Computed values

Q: What does r²SCAN+rVV10 give for the Ti$_3$AsSe$_3$(0001) surface in P6$_3$/m (8.8 Å slab)?
A: The density of states within about 0.2 eV of the Fermi level is 1.032 states/eV per atom.

Task: estimate the PBEsol result for RhMn$_3$Se$_8$ in P-3m1.
Answer: density of states within about 0.4 eV of the Fermi level 0.440 states/eV per atom, spin polarisation near the Fermi level 12.88 % and largest spin moment on one atom 3.317 μB